Calculations on FeMoO4 in P-1 with r²SCAN+rVV10 (remark: the magnetic order is undecided) yield a total magnetic moment per atom of 0.67 μB/atom. Calculations on Sn16GaBe15P32 in P-4 with r2SCAN yield a total magnetic moment per atom of 0.00 μB/atom. With r²SCAN+U+rVV10, we obtain for MnTaOF5·4H2O in P21 (remark: the magnetic order is undecided) a total magnetic moment per atom of 0.25 μB/atom. With r2SCAN, we obtain for Fe2Co5Ge in Pbam a total magnetic moment per atom of 1.72 μB/atom. With r²SCANh, we obtain for In7ScBi8O24 in P1 a total magnetic moment per atom of 0.00 μB/atom. Calculations on Co9Ge4B2 in I-42m with r2SCAN yield a total magnetic moment per atom of 0.46 μB/atom. Calculations on AcNaS2 in I4_1/amd with r2SCAN yield a total magnetic moment per atom of 0.00 μB/atom. Calculations on MgCuAl3 in Pnma with r²SCAN+rVV10 yield a total magnetic moment per atom of 0.00 μB/atom. Calculations on MnOs in Pmma with r2SCAN yield a total magnetic moment per atom of 0.00 μB/atom. Calculations on Ru4W11 in P4_2/mnm with r2SCAN yield a total magnetic moment per atom of 0.00 μB/atom. Calculations on WSn3Zn4P16O48 in P1 with r2SCAN (remark: the magnetic order is undecided) yield a total magnetic moment per atom of 0.03 μB/atom. With r2SCAN, we obtain for V12ZnAg11F72 in C2/m (remark: the magnetic order is undecided) a total magnetic moment per atom of 0.01 μB/atom.